First-principles data

CaGeLu₂Rh₂Si₂ (space group Cmcm), (010) facet / r2SCAN / work function 3.2 eV
Ge₃La₅ (space group P6₃/mcm), (101̄2) facet / r2SCAN / work function 2.9 eV
CuMnS₂ (space group C2/m), (001) facet / r2SCAN / work function 5.7 eV
CePt12 (space group I4/mmm), (110) surface / PBEsol / work function 5.7 eV